DFT results

We ran RPBE//rev-vdW-DF2 on bond cleavage in CH3CH2OH* to yield CH3CH2O* and H* on Ir(111) with an acetylacetonate adlayer of 3.1 ligands nm⁻² (1.61 nm² cell, acac: acetylacetonate) (remark: the layer has a lower arrangement that the search missed; the layer rearranges into a lower form than its reference; the search may have missed a lower arrangement of the layer; the reactant is unbound in this method, so this means little) and found that its activation energy from the adsorbed reactant is 0.83 eV.

We ran rev-vdW-DF2 on the reaction Cu(P(CH3)3)(Cp)* → Cu(P(CH3)3)* + (Cp)* on Al-terminated θ-CuAl2(001) precovered with 21.9 Cu per nm² (A = 1.83 nm²) (remark: this method missed its lab check on clean surfaces' barriers; an adsorbate's ring lies on the surface, and has nearly left its metal; it may split as it lands; the layer has a lower arrangement that the search missed; the saddle has no imaginary mode on a rigid slab; the layer is metastable) and found that its activation energy from the adsorbed reactant is 0.03 eV.

We ran r²SCAN+rVV10//rev-vdW-DF2 on the reaction (CH3)3CNH2* → CH3C(CH2)(CH3)NH2* + H* on Rh(111) precovered with 1.9 (MeCp) per nm² (1.57 nm² cell) (remark: the same calculation in rev-vdW-DF2 missed its lab check on clean surfaces' barriers; the slab's lower magnetic state isn't used) and found that its activation energy from the adsorbed reactant is 0.78 eV.

We ran r²SCAN+rVV10//rev-vdW-DF2 on MoI4* dissociation into MoI3* and I* on the Si-terminated (112) surface of tetragonal MoSi2 with 19.4 preadsorbed Mo atoms per nm² (A = 1.24 nm²) (remark: the same calculation in rev-vdW-DF2 missed its lab check on clean surfaces' barriers; the surface itself rearranges; the layer rearranges into a lower form than its reference; an adsorbed state may be short-lived; it may split as it lands; the barrier may be too high, as the path starts above the reactants' lowest state; only an estimate, as no saddle converged; further bonds break past the saddle) and found that its activation energy from the adsorbed reactant is 0.42 eV.

When the reaction AlH3(N(CH3)3)* → AlH2(N(CH3)3)* + H* on Al-terminated Al3Ta(110) precovered with 7.2 CH3 per nm² (A = 1.4 nm²) is calculated with RPBE//rev-vdW-DF2 (remark: an adsorbed state may be short-lived; the layer has a lower arrangement that the search missed; only an estimate, as no saddle converged; the reactant is unbound in this method, so this means little), the activation energy from the adsorbed reactant is 0.12 eV.

When the reaction Ni(iPr-dad)2* → Ni(iPr-dad)* + iPr-dad* on Ni/Si-terminated NiSi(111) precovered with 3.9 CH3 per nm² (1.54 nm² cell, iPr-dad: 1,4-diisopropyl-1,4-diazabutadiene) is calculated with RPBE//rev-vdW-DF2 (remark: DFT didn't follow the whole path; the reactant is unbound in this method, so this means little), the activation energy from the adsorbed reactant is 2.95 eV.

When the surface reaction AlH2(acac)(ads) → AlH2(ads) + acac(ads) on Al/Ru-terminated RuAl(110) (acac: acetylacetonate) is calculated with r²SCAN+rVV10//rev-vdW-DF2 (remark: the same calculation in rev-vdW-DF2 missed its lab check; only an estimate, as no saddle converged; the slab's lower magnetic state isn't used), the activation energy from the adsorbed reactant is 2.64 eV and the transition-state energy referenced to the vapour-phase reactant is -1.60 eV.

When the reaction Ni(dmap)2* → Ni(CH3N(CH3)CH2C(CH3)O)(dmap)* + H* on Ni(111) (dmap: 1-dimethylamino-2-propoxide) is calculated with rev-vdW-DF2 (remark: this method missed its lab check), the activation energy from the adsorbed reactant is 0.79 eV and the transition-state energy referenced to the vapour-phase reactant is -1.49 eV.